Task: estimate the r2SCAN result for indium tin oxide (In4SnO7) (space group #31).
Answer: mass density 5.35 g/cm³, formation energy with respect to competing phases 269 meV atom⁻¹ and cohesive energy of the solid 4.24 eV/atom

Task: estimate the r2SCAN result for nickel oxide (Ni7O8) (space group #225).
Answer: calculated E_g 0.98 eV